Simulation summary

Within r²SCAN+rVV10, a Cr adatom on Os(0001) (remark: functionals disagree on its spin) is found to have an adatom–Os bond length (shortest) at the lowest-barrier diffusion transition state of 2.54 Å, a saddle-point height over the outermost atom of the clean surface, lowest-energy hopping path of 2.11 Å, a Bader charge at the transition state of the lowest-barrier hop of 0.70 e and an adatom local spin magnetic moment, magnitude, by Hirshfeld analysis at the saddle of the minimum-barrier hop of 4.14 Bohr magnetons.